DFT results

A neutral Mn interstitial in TlMnAsI6 in P312 (27-atom cell) was studied in r2SCAN+rVV10, where its total spin moment per cell equals 20 μB and its maximum site-projected spin moment equals 4.612 μB.
CoPdNi4 in P4mm was studied in GGA-PBEsol, where its elastic constant C<sub>13</sub> equals 183.4 GPa, its elastic constant C<sub>33</sub> equals 292.5 GPa, its elastic constant C<sub>44</sub> equals 143.2 GPa, its maximum site-projected spin moment equals 1.811 μB, its polycrystalline Poisson's ratio ν (Hill average) equals 0.301 and its v<sub>L</sub> (polycrystal) equals 6.031 km s⁻¹.